Simulation summary

Task: estimate the DFT (r2SCAN) result for Pt$_5$CdP (P4/mmm).
Answer: second-largest principal plasma energy ħω_p as a fraction of the largest 1, α$_{sol}$ (flat surface) 38 %, T$_{vis}$ (daylight, 10 nm thick film) 16 %, −Re(ε)/Im(ε) at a wavelength of 633 nm 0.03, reflectivity at 633 nm 61 % and reflectance difference between polarizations at 633 nm 0 points

Task: estimate the hybrid DFT (HSE06) result for CsTaN$_2$ (I$\bar{4}$2d).
Answer: average volume per atom 21.3 Å³ per atom

Task: estimate the DFT (r2SCAN) result for Rb$_2$NaMnF$_6$ (I4/mmm).
Answer: ΔE$_f$ -3.04 eV per atom

Q: What does AMSET without the carriers' screening of phonons (r²SCAN's bands fitted to HSE06's, with spin-orbit coupling) give for Pb2Bi2Te4Se (P-3m1)?
A: The n-type carrier mobility at 600 K computed with AMSET is 72 cm2/V·s, the maximum n-type power factor at 600 K (AMSET) is 27.7 μW/(cm K²), the Seebeck coefficient calculated with AMSET at 600 K and an electron concentration of 10¹⁹ cm⁻³ is -250 μV K⁻¹, the maximum figure of merit zT under electron doping at 600 K using an assumed lattice thermal conductivity is 0.59, the electron mobility μ$_e$ at 600 K along the second-highest-mobility axis (AMSET) is 101 cm2/V·s and the electron POP scattering rate at 600 K (undoped crystal) is 94.9 per ps.

Q: What does DFT (r2SCAN) give for HfZrC (C2/m)?
A: The shear modulus is 62 GPa and the E is 162 GPa.

Q: What does DFT (r2SCAN) give for BaB$_2$S$_4$ (Cc)?
A: The lattice contribution to the thermal conductivity at 300 K, maximized over direction (Boltzmann equation, r2SCAN functional) is 2.64 W/(m·K).

Q: What does r²SCANh give for Al$_6$Ge$_5$ (R$\bar{3}$c)?
A: The computed E$_g$ is 1.02 eV.

Q: What does DFT (r2SCAN) give for Sc$_{11}$Ga$_{10}$ (I4/mmm)?
A: The hyperbolic bandwidth is 0.00 eV, the CIELAB chroma C*$_{ab}$ is 9, the lightness L* is 79, the a* (+ red, − green) is 0.00, the b* is 9 and the lowest of the three principal plasma energies is 1.11 eV.

Q: What does DFT (HSE06) give for Bi$_2$NiO$_6$ (P4$_2$/mnm) (start: HSE06)?
A: The HSE06 band gap before the G0W0 quasiparticle correction is 0.63 eV.

Q: What does Boltzmann equation in the hybrid HSE06 give for Cd$_3$SiO$_5$ (P4/nmm)?
A: The HSE06 mean relative line width of the phonon modes at 300 K from the Peierls-Boltzmann equation is 27.09 %.

Q: What does Boltzmann equation in r²SCAN, with In's mass set to 52 give for ZnInGaO$_4$ (R3m) (temperature: 300, mass of: In, mass: 52.0)?
A: The r2SCAN Boltzmann-transport lattice thermal conductivity κ$_{lat}$ at 300 K, averaged over x, y and z, with the mass of one element artificially changed is 20.58 W/(m·K), the lattice thermal conductivity along the most conductive direction at 300 K (BTE, r2SCAN, atomic mass of one element changed) is 23.88 W/(m·K), the lowest directional κ$_L$ at 300 K (r2SCAN, phonon BTE, mass of one element altered) is 13.99 W/(m·K), the lattice thermal conductivity anisotropy κ$_{max}$/κ$_{min}$ at 300 K with one element's mass changed (BTE, r2SCAN) is 1.71, the orientationally averaged lattice thermal conductivity κ$_l$ at 300 K with monoisotopic elements and mass substitution on one species (Peierls–Boltzmann equation, r2SCAN) is 21.05 W/(m·K) and the r²SCAN BTE mode-averaged phonon linewidth normalized by frequency at 300 K with mass substitution on one element is 1.27 %.

Q: What does hybrid DFT (HSE06) give for Tb(SH)S (P2$_1$/m) (remark: 4f levels left out)?
A: The computed direct band gap is 3.02 eV.

Q: What does r²SCAN+rVV10, for the best-conducting or the mean polarisation give for Dy2Ni2In (P4/mbm) (remark: above a zero of ε1 at 4.50 eV that is too damped to count)?
A: The ħω_p of the lowest plasmon (most conductive polarisation or polarisation average) is 13.88 eV.

Task: estimate the r²SCAN+rVV10 result for the (112) surface of GdPdSi$_3$ (I4mm).
Answer: surface energy σ 1.24 J m⁻²

Q: What does DFT (r2SCAN) give for TmTl$_7$ (Fm$\bar{3}$m)?
A: The average volume per atom is 27.9 Å³ per atom.

Task: estimate the Boltzmann equation in the hybrid HSE06 result for La2SnSe (I41/amd) (remark: without scattering by electrons; metallic, and in good metals electrons carry most of the heat; the lattice part leaves out scattering by electrons, so may be too high).
Answer: max-to-min anisotropy ratio of the phonon thermal conductivity at 300 K from HSE06 BTE calculations 1.31, lattice thermal conductivity along the least conductive direction at 300 K (BTE, HSE06) 8.16 W/(m·K) and HSE06 lattice thermal conductivity κ$_{lat}$ at 300 K, averaged over x, y and z 9.85 W/(m·K)

Task: estimate the DFT (r2SCAN) result for the (12-32) surface of MnFe8 (R-3).
Answer: surface energy σ 2.22 J m⁻²

Q: What does hybrid DFT (HSE06) give for Cu3TaSe3S (R3m)?
A: The ΔE$_f$ is -0.69 eV per atom.

Task: estimate the DFT (r2SCAN) result for CsPO$_2$F$_2$ (Pnma).
Answer: lowest mode Grüneisen parameter among Γ-point phonons above 50 cm⁻¹ -0.02, Grüneisen constant of the highest-wavenumber vibration at the Brillouin zone centre 0.09, dω/dP of the highest-frequency Γ-point mode 7.32 cm⁻¹ per GPa, ω$_{max}$(Γ) without LO-TO splitting 1321 cm⁻¹, ∂ω/∂P (highest-energy Raman-active phonon) 7.32 cm⁻¹ per GPa and bulk modulus K under hydrostatic loading 16 GPa

Q: What does r²SCAN+rVV10 give for K$_3$TiS$_3$ (C2/m)?
A: The shear modulus is 9 GPa and the E is 23 GPa.

Task: estimate the ensemble Monte Carlo (on r²SCAN's valleys corrected by HSE06) result for MgCdSe$_2$ (Pmn2$_1$).
Answer: mean electron velocity over the first 50 nm of travel (E = 100 kV/cm) 2.43 10⁷ cm/s and drift velocity of electrons in an electric field of 100 kV/cm 1.24 10⁷ cm/s

Task: estimate the DFT (r2SCAN) result for CaNi$_3$Al$_2$ (P6/mmm).
Answer: average volume per atom 14.9 Å³ per atom

Q: What does r²SCAN+rVV10 give for Rb2NaTmCl6 (Fm-3m) (remark: 4f moments left out)?
A: The net magnetic moment μ is 0.00 μB per atom.

Q: What does hybrid DFT (HSE06) give for CaLaMgTaO$_6$ (Pc)?
A: The computed E$_g$ is 5.88 eV.

Task: estimate the r²SCAN+rVV10 result for Sc4GeTe3 (R-3m).
Answer: mass density 5.46 g/cc, energy relative to the most stable decomposition products 45 meV per atom, cohesive energy per atom 4.81 eV per atom and electronic DOS g(E$_F$) 0.44 per eV per atom

Task: estimate the DFT (r2SCAN) result for Ir3Cu (Pm-3m).
Answer: mass density 19.36 g/cc, energy relative to the most stable decomposition products 217 meV per atom, cohesive energy per atom 6.10 eV per atom and electronic DOS g(E$_F$) 1.33 per eV per atom

Task: estimate the DFT (r2SCAN) result for Ni$_3$Ga (Pm$\bar{3}$m).
Answer: bulk modulus B 203 GPa

Q: What does DFT (r2SCAN) give for Mg3MnTe4 (P-3m1)?
A: The computed E$_g$ is 1.28 eV.

Task: estimate the DFT (r2SCAN) result for TiFe4Ni15 (P4/mmm) (remark: the magnetic order is undecided).
Answer: maximum local magnetic moment 3.25 μB, magnetization 1.15 T, Fermi-level spin polarization magnitude 58 % and energetic preference for ferromagnetism over the lowest-lying alternative ordering 2 meV per magnetic atom

Q: What does DFT (r2SCAN) give for ScRu$_2$P$_2$ (I4/mmm)?
A: The average volume per atom is 14.7 Å³ per atom.

Q: What does r²SCAN+rVV10 give for TiP-type HfAs (P63/mmc)?
A: The mass density is 10.75 g/cc, the energy relative to the most stable decomposition products is -187 meV per atom, the cohesive energy per atom is 6.05 eV per atom and the electronic DOS g(E$_F$) is 0.28 per eV per atom.

Q: What does DFT-PBEsol give for Sc4Bi3Se (Cmmm)?
A: The bulk modulus B is 69 GPa.